formula  system  theory  remark  vertical emission energy if radiative (electron capture at charge +3) [eV]  vertical photoionization energy (electron release from charge +2) [eV]
baddeleyite-type HfO₂  Te_O, on the O site with 4 Hf neighbours at a mean 2.20 Å, net spin 1 μB at charge +3 and 0 μB at charge +2, in a metastable form at charge +2  r²SCAN  it has rearranged away from the named sites; one charge is never the lowest (negative U); such energies were too low in their lab check  1.68  4.01